| Compound | Space group | System | Method | Remark | Result |
|---|---|---|---|---|---|
| clean (111) surface of copper | - | C atom (bonded to 2 H and 2 C; one of 2 alike) of intact adsorbed BuSH, surface concentration Γ = 1.14 nm⁻² | PBEsol ΔSCF on r2SCAN+rVV10 geometries | its lab check passed, but had no case like this; the hole is probably overscreened in this small cell | core-level C 1s binding energy (from the Fermi level, calibrated to one measured line) 284.91 eV |
| H₂O adsorbed on the clean Mo(110) surface | - | non-dissociative adsorption, θ = 0.89 nm⁻² | rev-vdW-DF2 | at best metastable, as a reacted form is lower in r2SCAN+rVV10 | shortest bond from adsorbate O to surface Mo 2.30 Å |
| aqueous conversion of [Co(HO2)(OH)(H2O)4] (octahedral, quartet, ligand bound by 1 O, protonated at O) to [Co(HO2)(OH)(H2O)3] (trigonal bipyramidal, quartet, ligand bound by 1 O, protonated at O) | - | balanced by liquid water; ligand, in any protonation state: peroxide | r2SCAN-D4/SMD//B3LYP-D4 with no outer waters | not checked against measurements | standard Gibbs energy change at 25 °C -9.0 kJ/mol |
| SiC | P6₃mc | glide on (0001) with slip vector 1/3[11̄00], 6H stacking, cut between the closely spaced atomic planes (glide set), compressed by 3% along the plane normal, with the work term for that stress held constant | LDA on r2SCAN geometries | not checked against measurements | unstable stacking fault energy (relaxed only along the normal) 3312 mJ/m²; fault energy after the whole slip (relaxed only along the normal) 3.4 mJ/m² |
| CH3CH2CH2 adsorbed on Rh(111) | - | - | rev-vdW-DF2 | this method missed its lab check | formation energy (against CH4(g) and H2(g)) 1.50 eV |
| pristine Si–Co–Si trilayer-terminated CoSi₂(111) | - | reaction SiMe3(NMe2) → C5H14NSi* + H* (by C-H scission; SiMe3(NMe2) = (dimethylamino)trimethylsilane), in-plane cell area 1.10 nm², pressure of the gas 10 Pa | transition-state theory on r2SCAN+rVV10 | this method missed its lab check on sticking probabilities; assumes that the H is carried off | log10 of the net rate per site in s⁻¹, ignoring competing reactions (150 °C) 4.3; log10 of the net rate per site in s⁻¹, ignoring competing reactions (250 °C) 3.9; log10 of the net rate per site in s⁻¹, ignoring competing reactions (350 °C) 3.4; log10 of the net rate per site in s⁻¹, ignoring competing reactions (450 °C) 3.0 |
| gaseous Rh(iPr-amd)(C2H4)2 | - | iPr-amd: N,N'-diisopropylacetamidinato | PBE0-D3(BJ) | - | dipole moment 2.00 D; HOMO energy -5.48 eV; calculated HOMO-LUMO gap 4.61 eV; zero-point energy 929.8 kJ/mol; standard entropy at 298 K 586 J/(mol K); harmonic wavenumber of the strongest infrared band 1566 cm-1 |
| adsorbed Rh cluster of 4 atoms on fluorinated alpha-Al₂O₃ (0001) having 15.3 F/nm² in bridging positions | - | minimum-energy configuration found, non-reacted with the surface | rev-vdW-DF2 | the same calculation in r2SCAN+rVV10 missed its lab check | binding energy per atom against isolated adatoms (positive if bound) 2.70 eV; energy to detach one atom as an isolated adatom 3.90 eV; energy per atom relative to the bulk metal 3.28 eV; binding energy per atom against free atoms (positive if bound) 2.83 eV; energy to split into adsorbed clusters of 2 and 2 atoms 3.99 eV |
| gas-phase dissociative ionization e⁻ + SeMeBr → SeMe + Br⁺ + 2 e⁻ | - | - | CCSD(T)//ωB97X-D3(BJ) | not checked against measurements | thermochemical threshold energy at 0 K 13.81 eV |
| anation of [Ru(H₂O)₆]³⁺ by C₇H₅O₂⁻ in aqueous medium to yield [Ru(C₇H₅O₂)(H₂O)₅]²⁺ and H₂O | - | ligand, in any protonation state: benzoate | ωB97M-V/SMD//B3LYP-D4 with 12 explicit outer waters | this method missed its lab check; the method's mean absolute error on like measurements is 1.8 log units | log10 of the binding constant at 25 °C 6.9; standard Gibbs energy of reaction at 25 °C -39.3 kJ/mol |
| HfSi2 | Cmcm | 0.2 at.% excess Si | RPBE + dilute-defect thermodynamics | the same calculation in r2SCAN missed its lab check on diffusion in compounds | effective activation energy at 300 °C of diffusion by the Si vacancy, formation plus migration (along b) 2.48 eV; effective activation energy at 300 °C of diffusion by the Hf antisite-vacancy pair, formation plus migration (along b) 6.78 eV; effective activation energy at 300 °C of diffusion by the Si interstitial, formation plus migration (along b) 4.26 eV |
| gaseous PtO(OH)2 | - | name: dihydroxooxoplatinum | PBE0-D3(BJ)//ωB97X-D3(BJ) | not checked against measurements | vertical ionization energy 9.41 eV; adiabatic ionization energy 9.24 eV; vertical electron affinity 1.43 eV; adiabatic electron affinity 2.65 eV; anion vertical detachment energy 3.41 eV |
| EI fragmentation Ru(CO)₅ + e⁻ → [CO]⁺ + Ru(CO)₄ + 2e⁻ (gas phase) | - | - | PBE0-D3(BJ)//ωB97X-D3(BJ) | not checked against measurements | thermochemical threshold energy at 0 K 15.42 eV |
| an adlayer of tmm on Ru(0001) | - | 1.02 nm² cell, tmm: trimethylenemethane | r2SCAN+rVV10//rev-vdW-DF2 | a forced packing, past saturation; lies above a mixture of thinner and denser layers in rev-vdW-DF2 | mean formation energy per adsorbate (4.9 per nm², against CH4(g) and H2(g)) 4.06 eV |
| beta-Si₃N₄ | - | complex of H at an interstitial site and O at an interstitial site, charge 0, spin 1/2, about C1 symmetry, nucleus: Si with 4 N at 1.72 to 1.74 Å, 3.04 Å from the atom with the most spin | HSE06 | this charge is never the stable one; the isotropic part lacks core polarization | principal ²⁹Si hyperfine value (smallest in size) 1.40 MHz; principal ²⁹Si hyperfine value (middle in size) 2.62 MHz; principal ²⁹Si hyperfine value (largest in size) 2.64 MHz |
| tetragonal SnO | - | P incorporated on the O sublattice | HSE06 | - | distance from the P atom to its nearest neighbour, Sn (charge -1) 2.49 Å; displacement of the P atom from the lattice site (charge -1) 0.13 Å |
| a-SiC:H (42 at.% H, Si₄₀C₄₄H₆₀) | - | reaction Si-Si + H2 → Si-H + H-Si of one molecule with one Si-Si bond, at a 2.41 Å bond chosen as representative, where the Si under attack is bound to 3 C and 1 Si and the departing Si to 3 C and 1 Si, the latter's back bonds at 100°, 104° and 118° to the bond | r2SCAN on r2SCAN+rVV10 geometries | not checked against measurements; the glass is a bond-switching model; other bonds change too; the molecule is no longer intact at the start | energy of the molecule beside the bond before it reacts (relative to the free gas and the empty glass) 1.89 eV |
| Ga-substituted wurtzite Al₀.₆₇Sc₀.₃₃N (8.33% cation-site substitution) | - | (0001) film, εxx = εyy = -2%, single SQS cell (Al₂₈Sc₁₆Ga₄N₄₈) | r2SCAN | the same calculation in r2SCAN+rVV10 missed its lab check | optical permittivity perpendicular to c 5.02; optical permittivity along c 5.23 |
| amorphous oxide of In and Zn in the atomic ratio 1:3 | - | O atom (of those within 4 Å) whose 1s level changes most at an O vacancy (charge +2) | r2SCAN with a full core hole | such values missed their lab check; a learned potential made the glass; some sites include a lasting rearrangement of the glass | onset of the O K-edge absorption (where the cross-section reaches 0.25 Mb, with 1 eV broadening, calibrated to ZnO's measured peak, mean over 16 sites) 531.48 eV; onset of the O K-edge absorption (where the cross-section reaches 0.25 Mb, with 1 eV broadening, calibrated to ZnO's measured peak, lowest of 16 sites) 530.90 eV; onset of the O K-edge absorption (where the cross-section reaches 0.25 Mb, with 1 eV broadening, calibrated to ZnO's measured peak, highest of 16 sites) 531.87 eV; scatter (1σ) of the onset of the O K-edge absorption (over 16 sites) 0.27 eV; onset of the O K-edge absorption (where the cross-section reaches 0.25 Mb, with 1 eV broadening, calibrated to ZnO's measured peak, mean over the 4 sites where it's bonded to 2 In and 2 Zn) 531.48 eV; onset of the O K-edge absorption (where the cross-section reaches 0.25 Mb, with 1 eV broadening, calibrated to ZnO's measured peak, mean over the 6 sites where it's bonded to 1 In and 3 Zn) 531.67 eV |
| amorphous Ga-Zn oxide (Ga:Zn = 1:5) | - | O atom (bonded to 1 Ga and 2 Zn; 3.76 Å from the defect) at interstitial H (charge -1; as a hydroxyl; nearest metals Zn at 2.2 Å, Ga at 2.3 Å, Zn at 2.5 Å, Zn at 2.6 Å and Zn at 2.7 Å) | LAK on r2SCAN geometries | such values missed their lab check; a learned potential made the glass; metals trap two of the electrons, and in HSE06 such forms are almost never as stable as charge +1; includes a lasting rearrangement of the glass | quadrupole coupling C_Q of ¹⁷O 2.25 MHz |
| diamond-cubic Ge | Fd3̄m | substitutional P impurity, each chemical potential set to the energy per atom of the pure element | r2SCAN with HSE06 band edges | an unsure finite-size correction; not checked against measurements | formation energy with Fermi level in mid gap 0.47 eV; most stable charge with Fermi level in mid gap 1 e |
| TiSi | Pnma | free-standing [001] nanowire (d = 0.55 nm), modeled as a periodic Ti₄Si₄ cell of 8 atoms | r2SCAN | magnetic here, unlike the bulk, perhaps spuriously | largest atomic magnetic moment 0.82 μB; lowest atomic magnetic moment (negative if opposed to the largest) -0.09 μB; net sum of the atomic magnetic moments (per 8-atom cell) 1.77 μB |
| Mo(CH3C(CH2)(CH3)N)((CH3)3CN)(N(CH3)2)2 adsorbed on Mo/N-terminated β-Mo2N(001) | - | - | rev-vdW-DF2 | - | shortest bond from adsorbate Mo to surface Mo 2.78 Å; shortest bond from adsorbate C to surface Mo 2.25 Å; shortest bond from adsorbate N to surface Mo 2.03 Å; longest C-C bond length within the adsorbate 1.57 Å; longest Mo-N bond length within the adsorbate 2.28 Å; longest C-N bond length within the adsorbate 1.49 Å |
| one Ga atom on a substrate-free 1T-HfSe₂ single layer with an isolated Se vacancy in the upper atomic plane of Se | - | - | r2SCAN+rVV10 | not checked against measurements; assumes that the spin changes freely | barrier to pass through the sheet from where it lands (from above) 2.10 eV; barrier to pass through the sheet from where it lands (from below) 1.77 eV |